Boltzmann equation in the hybrid HSE06, with Rh's mass set to 27 predicts that corundum-type dirhodium trioxide (temperature: 300, mass of: Rh, mass: 27.0) has a share of the lattice thermal conductivity that is tunnelling between modes at 300 K by the Boltzmann equation in HSE06, with one element's mass changed of 0.34 %, a share of the heat-carrying phonons' scattering that is by four-phonon collisions at 300 K by the Boltzmann equation in HSE06, with one element's mass changed of 2.1 %, a free path beyond which half of the heat is carried at 300 K by the Boltzmann equation in HSE06, with one element's mass changed of 121.4 nm, a lattice thermal conductivity along a at 300 K by the Boltzmann equation in HSE06, with one element's mass changed of 106.55 W/(m K), a lattice thermal conductivity along b at 300 K by the Boltzmann equation in HSE06, with one element's mass changed of 106.55 W/(m K) and a lattice thermal conductivity along c at 300 K by the Boltzmann equation in HSE06, with one element's mass changed of 132.14 W/(m K).